Computed values

| crystal | space group | system | theory | energy relative to the unstrained structure [meV/atom] | mean in-plane normal stress in the tension-positive convention [GPa] |
|---|---|---|---|---|---|
| cubic AuBa₂P | Fm3̄m | (111) in-plane biaxial strain of -1.5% | MACE-MPA-0 (machine-learned potential) | 2.290 | -0.792 |
| tetragonal ordered Ga₀.₅Al₀.₅N | P4/nmm | (001) in-plane biaxial strain of +0.8% | r2SCAN | 1.438 | 3.399 |
| rhombohedral Al₂AsIn₃N₄ | R3m | (101̄0) in-plane biaxial strain of -3% | PET-OMat-S (machine-learned potential) | 17.31 | -5.816 |
| chalcopyrite BeN₂Si | - | (110) in-plane biaxial strain of +2% | mBEEF | 11.27 | 11.21 |